Q: What does DD-r2SCANH with spin-orbit coupling give for ordered Na0.5Li0.5BaF3 (#225)?
A: The DD-r²SCANH Eg(min. direct) − Eg(fundamental) is 0.00 eV.

Task: estimate the r2SCAN+rVV10 result for MnNaSb (#129).
Answer: net magnetic moment μ 0.0 μ_B/atom

Task: estimate the r2SCAN meta-GGA result for Ca3HgTl (#136).
Answer: formation energy -0.5 eV/atom

Q: What does r2SCAN+U give for Cl6MnRu (#148)?
A: The mean atomic volume is 22 Å³ per atom.

Task: estimate the HSE06 hybrid DFT result for As2O6Pb (#162).
Answer: calculated Eg^dir 4.39 eV, theoretical density 6.59 g cm⁻³ and E_compound − E_competing phases -62 meV per atom
Experiment gives it a density of 6.42 g/cm³ (288 K, specific gravity 15/15 C, crystalline salt).

Task: estimate the r2SCAN meta-GGA result for ordered MnSe0.25S0.75 (#187).
Answer: calculated Eg 1.1 eV

Task: estimate the r2SCAN+rVV10 result for BaBe2P2 (#139).
Answer: formation energy -0.9 eV/atom

Task: estimate the r2SCAN meta-GGA result for Co3Sc2Si (#194) (without spin polarization).
Answer: G-modulus 87 GPa and E-modulus 223 GPa

Task: estimate the vdW-DF3-opt2 result for AuSe3Tl (#15).
Answer: theoretical density 7.90 g cm⁻³ and E_compound − E_competing phases 29 meV per atom

Q: What does r2SCAN meta-GGA give for potassium hexafluoroantimonate (#68)?
A: The optical dielectric constant calculated with r2SCAN is 1.89.

Task: estimate the r2SCAN meta-GGA result for Be2H7La (#1).
Answer: formation energy -0.3 eV/atom

Task: estimate the r2SCAN meta-GGA result for LiTc (#187).
Answer: mean atomic volume 14 Å³ per atom

Task: estimate the r2SCAN meta-GGA result for CsNa5S3 (#164).
Answer: theoretical density 2.36 g cm⁻³, E_compound − E_competing phases 48 meV per atom and E_coh 2.89 eV/atom

Q: What does r2SCAN+U give for Ga3MoO6 (#148)?
A: The theoretical density is 6.52 g cm⁻³ and the E_compound − E_competing phases is 19 meV per atom.

Task: estimate the r2SCAN meta-GGA result for Sc2AlGe2 (C2/m).
Answer: formation energy -0.7 eV/atom

Q: What does HSE06 hybrid DFT give for B2 thallium bromide?
A: The calculated Eg is 2.5 eV.
Experimentally, it has a band gap of 2.68 eV (cubic, 298 K).

Q: What does r2SCAN+rVV10 give for Cs3AlCl6 (Fm-3m)?
A: The mean atomic volume is 33 Å³ per atom.

Q: What does r2SCAN+rVV10 give for AsAu3K3Sb (#160) (remark: the crystal is unstable)?
A: The exothermicity of the O2 uptake reaction is 5.82 eV per molecule.

Task: estimate the r2SCAN+rVV10 result for Bi2I3O4Tl3 (#123).
Answer: theoretical density 8.59 g cm⁻³, E_compound − E_competing phases 20 meV per atom and E_coh 3.30 eV/atom

Task: estimate the r2SCAN+rVV10 result for AgNbSe2 (#186).
Answer: mean atomic volume 20 Å³ per atom

Q: What does HSE06 hybrid DFT give for YInF6 (P-1)?
A: The calculated Eg is 7.0 eV.

Task: estimate the HSE06 hybrid DFT result for HfMg2Se4 (#227).
Answer: calculated Eg^dir 3.12 eV

Q: What does HSE06 hybrid DFT give for Br6CrSc (#163)?
A: The calculated Eg is 3.2 eV.

Q: What does r2SCAN meta-GGA give for Cs2AgSb (Cmcm)?
A: The net magnetic moment μ is 0.0 μ_B/atom.